H<sub>2</sub> adsorbed on Ir(211) with an H precoverage of 9.1 nm⁻², simulation cell of 1.09 nm² in the surface plane by RPBE//rev-vdW-DF2 (remark: the same calculation in rev-vdW-DF2 missed its lab check on clean surfaces; an adsorbed state may be short-lived; it may split as it lands) => change in adsorption energy relative to the clean surface (positive = weaker binding) 0.01 eV
hydroxyl-terminated monoclinic HfO<sub>2</sub> (-111) (terminal OH: 2.3 nm⁻², bridging OH: 2.3 nm⁻², H<sub>2</sub>O: 2.3 nm⁻²), Si atom (in C4H13N2Si; bonded to H and 2 N, and to O of the surface) of the adsorbed product of the step O-H* + SiH(NMe2)3 → O-SiH(NMe2)2* + HNMe2, adsorbed at an areal density of 0.76/nm² by HSE06 ΔSCF on r²SCAN+rVV10 geometries (remark: its lab check passed, but had no case like this; the product may have lower forms) => BE(Si 2p3/2) relative to E<sub>vac</sub> of the surface prior to adsorption (single-line experimental calibration) 106.03 eV
amorphous indium zinc oxide with an atomic In:Zn ratio of 2:1, O atom (bonded to 3 In and 1 Zn at 2.06 to 2.16 Å), melt-quench model no. 5, without defects by r²SCAN with semicore states (remark: such values missed their lab check; a learned potential made the glass) => NQCC C_Q for ¹⁷O 2.06 MHz
Ga<sub>2</sub>O<sub>3</sub> (amorphous), Ga atom (bonded to 4 O; 3.41 Å from the defect) at an O vacancy holding two H (charge 0; as two H on metals; the missing O was bonded to 3 Ga; nearest metals Ga at 1.9 Å, Ga at 2.2 Å, Ga at 2.6 Å, Ga at 2.7 Å and Ga at 2.9 Å) by DFT (r2SCAN) (remark: such values missed their lab check; a learned potential made the glass) => ⁷¹Ga NMR quadrupolar coupling parameter C_Q 20.9 MHz, η (EFG) 0.21